Calculated properties

[r²SCAN+rVV10//rev-vdW-DF2] CH3OH on CH2CHCHCH2-precovered Ru(0001) (2.0 CH2CHCHCH2/nm²), slab cell with a surface area of 1.02 nm² (remark: the same calculation in rev-vdW-DF2 missed its lab check on clean surfaces): ΔE_ads (negative for stable adsorption) = -0.70 eV
[RPBE//rev-vdW-DF2] SiH3SiH2 adsorbed on Si-terminated Mo3Si(110) precovered with 17.7 F per nm², 1.35 nm² cell (remark: the same calculation in rev-vdW-DF2 missed its lab check on clean surfaces; the surface itself rearranges; the layer rearranges into a higher form than its reference, and a lower one may exist; an adsorbed state may be short-lived; an adsorbate has partly split): shift in adsorption energy vs. the clean surface (positive if weaker) = 2.79 eV